First-principles data

Fe2As2O7 (space group C2/m)
functional: vdW-DF-cx
theoretical E_g: 0.00 eV

Sc2InGaN4 (space group Cmmm), +1.2% biaxial strain in the (100) plane
functional: PET-MAD-S 1.6+D3(BJ) (machine-learned potential)
strain energy per atom: 4.609 meV/atom
mean in-plane stress σ_∥ (positive = tensile): 5.417 GPa

NiCu4 (space group I4/m)
functional: HSE
DOS near E_F (about ±0.4 eV): 0.308 states/eV per atom

Cd7S2Te5 (space group R3m)
functional: GGA-PBEsol
bulk modulus: 45 GPa

Ag3Al (space group R-3m)
functional: DFT-LDA
remark: doubtful
DOS near E_F (about ±0.2 eV): 0.258 states/eV per atom
mean Fermi velocity ⟨v_F⟩: 10.16 10⁵ m/s

ZrPtNiZn (space group I-4m2)
functional: PBEsol+SOC
DOS near E_F (about ±0.2 eV): 0.643 states/eV per atom

RuCoGaGe (space group F-43m)
functional: GGA-PBEsol
bulk modulus: 212 GPa

Ba2Pb3SnS6 (space group C2)
functional: r²SCAN
highest zone-center phonon frequency of the computed cell: 242.5 cm^-1

ZnIn3PTe3Se (space group P1)
functional: BEEF-vdW
directionally averaged hole effective mass (harmonic mean): 0.175 m₀
energy relative to the composition-weighted average of ZnIn3PTe4 and ZnIn3PSe4 in their P1 forms: 4.267 meV/atom

K5CuSbAs (space group R3m)
functional: r²SCAN
remark: doubtful
directionally averaged hole effective mass (harmonic mean): 1.253 m₀

Sn3AuN (space group Pm-3m)
functional: r²SCAN
calculated density: 9.132 g/cm3
⟨d_NN⟩: 2.539 Å
lattice constant a: 4.689 Å
average nearest-neighbor distance at the 2-coordinate Sn site: 2.345 Å

Li3AgSi2O6 (space group P21)
functional: SevenNet-0 (machine-learned potential)
bulk modulus: 67 GPa